Computed values

Task: estimate the r²SCAN+rVV10 result for monoclinic Cs3HoY2S6 (C2/m, No. 12).
Answer: electron mass (along a) 0.44 m_e, electron mass (along b) 0.45 m_e and electron mass (normal to the ab plane) 0.57 m_e

Task: estimate the r2SCAN result for Ag2HgSiSe2S2 (Fmm2).
Answer: electron mass (along b) 0.10 m_e, electron mass (along a) 0.16 m_e and electron mass (along c) 0.21 m_e

Q: What does r²SCAN+rVV10 give for BaCuAsS4 (I-4)?
A: The electron mass (in the ab plane) is 1.3 m_e and the electron mass (along c) is 2.3 m_e.

Q: What does r²SCAN+rVV10 give for orthorhombic PtS2 (Pbca, No. 61)?
A: The electron mass (along b) is 0.45 m_e, the electron mass (along a) is 0.63 m_e and the electron mass (along c) is 1.4 m_e.

Q: What does r2SCAN give for monoclinic CdHF3 (P2_1/c, No. 14)?
A: The electron mass (at 3° from the normal to the bc plane) is 0.43 m_e, the electron mass (along b) is 0.47 m_e and the electron mass (at 3° from c) is 0.52 m_e.

Task: estimate the r²SCAN+rVV10 result for orthorhombic GeTe (Pmmn, No. 59).
Answer: electron mass (along b) 0.039 m_e, electron mass (along a) 0.12 m_e and electron mass (along c) 0.48 m_e

Task: estimate the r²SCAN+rVV10 result for orthorhombic Sr5Sn2P6 (Pbam, No. 55).
Answer: electron mass (along c) 0.15 m_e, electron mass (along b) 0.35 m_e and electron mass (along a) 0.44 m_e

Q: What does r²SCAN+rVV10 give for triclinic NaReH2Cl8 (P-1, No. 2)?
A: The electron mass (at 20° from b) is 2.5 m_e and the electron mass (at 20° from the normal to the bc plane) is 3.1 m_e.

Q: What does r²SCAN+rVV10 give for tetragonal Ba2GeTe2F2 (P-4m2, No. 115)?
A: The electron mass (in the ab plane) is 0.24 m_e and the electron mass (along c) is 1.4 m_e.

Q: What does r2SCAN give for triclinic Ca13Nb3Si8O36 (P1, No. 1)?
A: The electron mass (along a) is 49 m_e.

Q: What does r²SCAN+rVV10 give for monoclinic Ag2HgSnSe3S (Cm, No. 8)?
A: The electron mass (along b) is 0.063 m_e, the electron mass (at 9° from the normal to the bc plane) is 0.072 m_e and the electron mass (at 9° from c) is 0.12 m_e.

Q: What does r²SCAN+U+rVV10 give for triclinic CoSb2O3Br2 (P-1, No. 2)?
A: The electron mass (at 5° from [1−10]) is 0.78 m_e, the electron mass (at 21° from [110]) is 1.2 m_e and the electron mass (at 6° from the normal to the ab plane) is 5.4 m_e.

Q: What does r²SCAN+rVV10 give for monoclinic Zn3AsAt3 (Pm, No. 6)?
A: The electron mass (at 10° from a) is 0.13 m_e and the electron mass (across that direction) is 0.11 m_e.

Q: What does r²SCAN+rVV10 give for YZnInTe3 (Pnma)?
A: The electron mass (along b) is 0.39 m_e, the electron mass (along c) is 0.44 m_e and the electron mass (along a) is 0.87 m_e.

Task: estimate the r²SCAN+rVV10 result for CsAg2NbBr8 (P-1).
Answer: electron mass (at 12° from the normal to the bc plane) 0.63 m_e, electron mass (at 13° from c) 1.2 m_e and electron mass (at 13° from the normal to the ac plane) 7.0 m_e

Q: What does r²SCAN+rVV10 give for triclinic C15H13ClO5 (P-1, No. 2)?
A: The electron mass (at 12° from [10−1]) is 4.2 m_e and the electron mass (at 14° from [110]) is 22 m_e.